Simulation summary

[HSE06+D3] C14H24Sn2 [C2/m]: volumetric mass density = 1.635 g/cm^3, mean NN distance = 1.145 Å, a = 14.60 Å, lattice parameter b = 10.93 Å, unit-cell parameter c = 5.740 Å, angle between the a and c axes of the conventional cell = 107.5 deg
[hybrid DFT (HSE06)] Cs2NiIClBr2 [Pm, #6]: volumetric mass density = 3.515 g/cm^3, mean NN distance = 2.701 Å, a = 7.919 Å, lattice parameter b = 4.895 Å, unit-cell parameter c = 7.920 Å, angle between the a and c axes of the conventional cell = 95.71 deg
[DFT (r2SCAN)] Ti3W5 [Im-3m, #229]: volumetric mass density = 13.96 g/cm^3, mean NN distance = 2.738 Å, a = 6.324 Å, average of the 8 shortest interatomic distances from the Ti site = 2.738 Å
[DFT (r2SCAN)] Cu5RuAl6 [Cmmm, #65]: volumetric mass density = 6.205 g/cm^3, mean NN distance = 2.527 Å, a = 4.177 Å, lattice parameter b = 12.64 Å, unit-cell parameter c = 5.885 Å, average of the 8 shortest interatomic distances from the Cu site = 2.563 Å
[DFT (PBEsol)] Mn5RuFe4 [P4/mmm]: volumetric mass density = 8.988 g/cm^3, mean NN distance = 2.419 Å, a = 2.799 Å, unit-cell parameter c = 14.13 Å, mean radius of the first coordination shell around the manganese site = 2.529 Å
[DFT (PBEsol)] CuAl5Se8 [F-43m, #216]: volumetric mass density = 4.747 g/cm^3, mean NN distance = 2.434 Å, a = 10.51 Å, mean radius of the first coordination shell around the aluminum site = 2.540 Å
[DFT (PBEsol)] Sr2Cu2CdO2Se2 [I4/mmm, #139]: volumetric mass density = 6.276 g/cm^3, mean NN distance = 2.420 Å, a = 4.261 Å, unit-cell parameter c = 17.62 Å, average of the 4 shortest interatomic distances from the Cd site = 2.131 Å
[DFT (r2SCAN)] AgScPt2Ga2 [P-3m1, #164]: volumetric mass density = 11.44 g/cm^3, mean NN distance = 2.656 Å, a = 4.375 Å, unit-cell parameter c = 5.979 Å, average of the 14 shortest interatomic distances from the Ag site = 2.909 Å
[DFT (r2SCAN)] Cd3HgS4 [Pm-3m, #221]: volumetric mass density = 6.753 g/cm^3, mean NN distance = 2.736 Å, a = 5.471 Å, average of the 6 shortest interatomic distances from the S site = 2.736 Å
[DFT (r2SCAN)] PbCu3O2Se2 [Fmm2, #42]: volumetric mass density = 6.350 g/cm^3, mean NN distance = 2.060 Å, a = 6.553 Å, lattice parameter b = 6.875 Å, unit-cell parameter c = 13.64 Å, average of the 3 shortest interatomic distances from the O site = 1.969 Å
[DFT (PBEsol)] InFeIr2 [Pm-3m]: volumetric mass density = 15.45 g/cm^3, mean NN distance = 2.614 Å, a = 6.202 Å
[DFT (r2SCAN)] Re3ZrS4Te4 [R3m, #160]: volumetric mass density = 7.626 g/cm^3, mean NN distance = 2.504 Å, a = 7.042 Å, unit-cell parameter c = 19.60 Å, average of the 6 shortest interatomic distances from the Zr site = 2.729 Å
[DFT (r2SCAN)] Be4CdTe5 [P3m1, #156]: volumetric mass density = 5.230 g/cm^3, mean NN distance = 2.485 Å, a = 4.095 Å, unit-cell parameter c = 34.39 Å, average of the 4 shortest interatomic distances from the Be site = 2.485 Å
[r²SCAN+rVV10] NbSnPtTe6 [R3, #146]: volumetric mass density = 7.411 g/cm^3, mean NN distance = 2.746 Å, a = 7.194 Å, unit-cell parameter c = 17.58 Å, average of the 3 shortest interatomic distances from the Te site = 2.847 Å
[hybrid DFT (HSE06)] Li2Al2SiS6 [Cc]: volumetric mass density = 2.106 g/cm^3, mean NN distance = 2.235 Å, a = 11.62 Å, lattice parameter b = 7.122 Å, unit-cell parameter c = 11.56 Å, angle between the a and c axes of the conventional cell = 108.1 deg
[DFT (r2SCAN)] FrAgCu2S2 [C2/c, #15], C2/c ordering: volumetric mass density = 4.864 g/cm^3, mean NN distance = 2.446 Å, a = 9.489 Å, lattice parameter b = 5.623 Å, unit-cell parameter c = 13.37 Å, angle between the a and c axes of the conventional cell = 91.12 deg
[DFT (PBEsol)] CeInOSe2 [P4/nmm, #129]: volumetric mass density = 6.793 g/cm^3, mean NN distance = 2.565 Å, a = 3.951 Å, unit-cell parameter c = 13.44 Å, average of the 4 shortest interatomic distances from the Ce site = 2.326 Å
[DFT (PBEsol)] Ta2NbAsO10 [Cm, #8]: volumetric mass density = 6.440 g/cm^3, mean NN distance = 1.862 Å, a = 7.571 Å, lattice parameter b = 7.430 Å, unit-cell parameter c = 6.817 Å, angle between the a and c axes of the conventional cell = 111.9 deg
[DFT (r2SCAN)] Al3Mo13 [Amm2, #38]: volumetric mass density = 8.910 g/cm^3, mean NN distance = 2.688 Å, a = 6.320 Å, lattice parameter b = 8.861 Å, unit-cell parameter c = 8.840 Å, average of the 14 shortest interatomic distances from the Al site = 2.912 Å
[DFT (PBEsol)] FeB [Pnma, #62], AFM, alternating (010) planes: volumetric mass density = 7.168 g/cm^3, mean NN distance = 1.954 Å [experimental value: FeB (Pnma): density 6.75 g/cm³]
[hybrid DFT (HSE06)] Sc2S2Te [Immm, #71]: volumetric mass density = 3.726 g/cm^3, mean NN distance = 2.634 Å, a = 3.908 Å, lattice parameter b = 5.084 Å, unit-cell parameter c = 12.63 Å, average of the 6 shortest interatomic distances from the Sc site = 2.679 Å
[DFT (PBEsol)] Y2Al3BN6 [R3, #146]: volumetric mass density = 3.884 g/cm^3, mean NN distance = 1.815 Å, a = 5.536 Å, unit-cell parameter c = 17.09 Å, average of the 4 shortest interatomic distances from the Y site = 2.242 Å
[DFT (r2SCAN)] PtCoSi4 [R-3m, #166]: volumetric mass density = 7.163 g/cm^3, mean NN distance = 2.322 Å, a = 3.879 Å, unit-cell parameter c = 39.12 Å, average of the 8 shortest interatomic distances from the Pt site = 2.476 Å
[hybrid DFT (HSE06)] MgHg2ZnTe4 [R3m, #160], R3m ordering, 10% unlike pairs: volumetric mass density = 6.235 g/cm^3, mean NN distance = 2.762 Å, a = 4.552 Å, unit-cell parameter c = 89.16 Å